DFT results

Calculations on Mg2GeSiN4 (space group #31) with r²SCAN+rVV10 with independent particles and HSE06's gap yield an Abbe coefficient of 35.9, a polarization anisotropy of the absorption onset of 0.66 eV, a high-frequency dielectric constant ε∞ in the independent-particle approximation of 4.16, a theoretical maximum solar cell efficiency for a film 500 nm thick of 0.0 % and an absorption coefficient at 589 nm of 0.00 per μm.
Calculations on Zn3BeS4 (space group I-42m) with r²SCAN with independent particles and HSE06's gap yield an Abbe coefficient of 22.7, a polarization anisotropy of the absorption onset of 0.06 eV and a high-frequency dielectric constant ε∞ in the independent-particle approximation of 5.18.